Computed values

Crystal & Space group & System & Method & Remark & Result \\
\hline
ZrS2 & R-3m & Cl on S's site, site 6c at 0 0 0.21, in the growth that favours it most & r2SCAN+rVV10 with HSE06 band edges & - & defect formation energy at the valence band maximum (q = +1) -1.26 eV; defect formation energy at the valence band maximum (q = 0) 0.36 eV \\
tetragonal ordered CdTe$_{0.5}$Se$_{0.5}$ & P$\bar{4}$m2 & Te-site F (F$_{\mathrm{Te}}$), in the growth that favours it most & r2SCAN+rVV10 with HSE06 band edges & - & defect formation energy at the valence band maximum (q = +1) 0.22 eV; defect formation energy at the valence band maximum (q = -1) 2.45 eV \\
cubic ordered Mg$_{0.25}$Zn$_{0.75}$S & P$\bar{4}$3m & native Zn interstitial (Zn$_{\mathrm{i}}$), in the growth that favours it most & r2SCAN with HSE06 band edges & further charges may be stable & defect formation energy at the valence band maximum (q = +2) -1.84 eV; defect formation energy at the valence band maximum (q = 0) 3.53 eV; defect formation energy at the valence band maximum (q = -1) 7.05 eV; defect formation energy at the valence band maximum (q = -2) 10.89 eV; defect formation energy at the valence band maximum (q = -3) 15.16 eV \\
Mg2CdSe3 & Cc & Cd on Mg's site, site 4a at 0 0.08 0, in the growth that favours it most & r2SCAN+rVV10 with HSE06 band edges & - & defect formation energy at the valence band maximum (q = +2) 0.37 eV; defect formation energy at the valence band maximum (q = 0) -0.01 eV \\